one additional O atom incorporated in an amorphous Mo36Si18N46 matrix, mean over cells / r2SCAN meta-GGA (remark: not checked against measurements; the glass itself settled at a saddle, which makes this unsure; a most stable site has a host atom moved to another place, and a lower one may have been missed; a learned potential made the glass) / zero-point correction to the activation energy of diffusion -0.02 eV